Simulation summary

Crystal  Case  Functional  Remark  Result
a 6-atom Ta cluster on bare TiN(100)  lowest flat-lying form  r²SCAN+rVV10  the program warned about an electronic state  minimum Ta-Ta interatomic distance in the cluster 2.53 Å; shortest distance to a surface N atom 2.01 Å; cluster net charge from Bader analysis 1.08 e; net spin magnetization of the cluster by Hirshfeld partitioning 2.8 Bohr magnetons; E_adh, frozen free-cluster reference (positive = bound) 18.91 eV
adsorbed tantalum cluster of 2 atoms on clean α-Al2O3(0001)  lowest in energy among the heaped or upright isomers  r²SCAN+rVV10  -  minimum Ta-Ta interatomic distance in the cluster 2.37 Å; shortest distance to a surface O atom 2.03 Å; cluster net charge from Bader analysis 0.46 e; net spin magnetization of the cluster by Hirshfeld partitioning 1.8 Bohr magnetons; E_adh, frozen free-cluster reference (positive = bound) 4.75 eV
4-atom Ta cluster on the Al(111) surface  lowest in energy among the heaped or upright isomers  r²SCAN+rVV10  -  minimum Ta-Ta interatomic distance in the cluster 2.60 Å; shortest distance to a surface Al atom 2.68 Å; net spin magnetization of the cluster by Hirshfeld partitioning 0.7 Bohr magnetons; E_adh, frozen free-cluster reference (positive = bound) 8.17 eV
Ta_2 on H-terminated Si(100)-(2×1), one H per dimer atom  lowest-energy isomer located, incl. any surface reaction  r²SCAN+rVV10  it reacts with the surface, and a lower structure may well be missing  minimum Ta-Ta interatomic distance in the cluster 2.45 Å; shortest distance to a surface H atom 1.83 Å; cluster net charge from Bader analysis 2.43 e; net spin magnetization of the cluster by Hirshfeld partitioning 0.0 Bohr magnetons; E_adh, frozen free-cluster reference (positive = bound) 8.01 eV
2-atom Ta cluster on the Cu(100) surface  lowest-energy flat-lying configuration  r²SCAN+rVV10  -  minimum Ta-Ta interatomic distance in the cluster 2.33 Å; shortest distance to a surface Cu atom 2.55 Å; cluster net charge from Bader analysis 0.95 e; net spin magnetization of the cluster by Hirshfeld partitioning 0.0 Bohr magnetons; E_adh, frozen free-cluster reference (positive = bound) 7.47 eV
a 2-atom Ta cluster on monolayer WSe2  lowest heaped or upright form  r²SCAN+rVV10  the heaped form may be barely stable, or a saddle  minimum Ta-Ta interatomic distance in the cluster 2.20 Å; shortest distance to a surface Se atom 2.67 Å; cluster net charge from Bader analysis 0.42 e; net spin magnetization of the cluster by Hirshfeld partitioning 0.3 Bohr magnetons; E_adh, frozen free-cluster reference (positive = bound) 1.46 eV
adsorbed tantalum cluster of 2 atoms on clean InP(110)  lowest-energy isomer located, incl. any surface reaction  r²SCAN+rVV10  an atom lies within the surface; it reacts with the surface, and a lower structure may well be missing  minimum Ta-Ta interatomic distance in the cluster 3.01 Å; shortest distance to a surface P atom 2.37 Å; cluster net charge from Bader analysis 2.48 e; net spin magnetization of the cluster by Hirshfeld partitioning 0.0 Bohr magnetons; E_adh, frozen free-cluster reference (positive = bound) 11.36 eV
Ta 6-atom cluster on α-cristobalite SiO2(101) with 4.9 F per square nanometre  lowest in energy among the heaped or upright isomers  r²SCAN+rVV10  -  minimum Ta-Ta interatomic distance in the cluster 2.44 Å; shortest distance to a surface F atom 2.19 Å; cluster net charge from Bader analysis 1.24 e; net spin magnetization of the cluster by Hirshfeld partitioning 1.9 Bohr magnetons; E_adh, frozen free-cluster reference (positive = bound) 2.69 eV
4-atom Ta cluster on the Ir(111) surface  lowest in energy among the heaped or upright isomers  r²SCAN+rVV10  -  minimum Ta-Ta interatomic distance in the cluster 2.60 Å; shortest distance to a surface Ir atom 2.52 Å; cluster net charge from Bader analysis 2.85 e; net spin magnetization of the cluster by Hirshfeld partitioning 1.5 Bohr magnetons; E_adh, frozen free-cluster reference (positive = bound) 16.58 eV
Ta_2 on clean β-Mo2N(001)  lowest-energy flat-lying configuration  GGA-PBEsol  -  minimum Ta-Ta interatomic distance in the cluster 2.71 Å; shortest distance to a surface N atom 1.97 Å; cluster net charge from Bader analysis 0.72 e; net spin magnetization of the cluster by Hirshfeld partitioning 0.0 Bohr magnetons; E_adh, frozen free-cluster reference (positive = bound) 11.02 eV
Ta_n cluster (n = 2) adsorbed on a 1T-phase HfS2 monolayer  lowest in energy among the heaped or upright isomers  r²SCAN+rVV10  -  minimum Ta-Ta interatomic distance in the cluster 2.37 Å; shortest distance to a surface S atom 2.39 Å; cluster net charge from Bader analysis 1.11 e; net spin magnetization of the cluster by Hirshfeld partitioning 1.9 Bohr magnetons; E_adh, frozen free-cluster reference (positive = bound) 4.38 eV
2-atom Ta cluster on bare θ-TaN(0001), ending in Ta  lowest-energy flat-lying configuration  GGA-PBEsol  -  minimum Ta-Ta interatomic distance in the cluster 2.42 Å; shortest distance to a surface Ta atom 2.54 Å; cluster net charge from Bader analysis -0.33 e; net spin magnetization of the cluster by Hirshfeld partitioning 0.0 Bohr magnetons; E_adh, frozen free-cluster reference (positive = bound) 11.00 eV
adsorbed tantalum cluster of 3 atoms on clean MgO(100)  lowest-energy flat-lying configuration  r²SCAN+rVV10  -  minimum Ta-Ta interatomic distance in the cluster 2.45 Å; shortest distance to a surface O atom 2.08 Å; cluster net charge from Bader analysis -0.10 e; net spin magnetization of the cluster by Hirshfeld partitioning 4.2 Bohr magnetons; E_adh, frozen free-cluster reference (positive = bound) 3.85 eV
a 5-atom Ta cluster on bare tetragonal W2N(001), of the β-Mo2N type  lowest heaped or upright form  GGA-PBEsol  the surface is metastable, as it has a lower form  minimum Ta-Ta interatomic distance in the cluster 2.54 Å; shortest distance to a surface N atom 2.03 Å; cluster net charge from Bader analysis 1.65 e; net spin magnetization of the cluster by Hirshfeld partitioning 0.0 Bohr magnetons; E_adh, frozen free-cluster reference (positive = bound) 19.94 eV
4-atom Ta cluster on the Mo(110) surface  lowest in energy among the heaped or upright isomers  r²SCAN+rVV10  -  minimum Ta-Ta interatomic distance in the cluster 2.56 Å; shortest distance to a surface Mo atom 2.56 Å; cluster net charge from Bader analysis 0.80 e; net spin magnetization of the cluster by Hirshfeld partitioning 1.4 Bohr magnetons; E_adh, frozen free-cluster reference (positive = bound) 13.66 eV
adsorbed tantalum cluster of 4 atoms on clean TaC(100)  lowest in energy among the heaped or upright isomers  r²SCAN+rVV10  -  minimum Ta-Ta interatomic distance in the cluster 2.61 Å; shortest distance to a surface C atom 2.06 Å; cluster net charge from Bader analysis 1.07 e; net spin magnetization of the cluster by Hirshfeld partitioning 3.5 Bohr magnetons; E_adh, frozen free-cluster reference (positive = bound) 9.83 eV
a 2-atom Ta cluster on monolayer h-BN  lowest flat-lying form  r²SCAN+rVV10  -  minimum Ta-Ta interatomic distance in the cluster 2.26 Å; shortest distance to a surface N atom 2.29 Å; cluster net charge from Bader analysis 0.58 e; net spin magnetization of the cluster by Hirshfeld partitioning 0.0 Bohr magnetons; E_adh, frozen free-cluster reference (positive = bound) 1.82 eV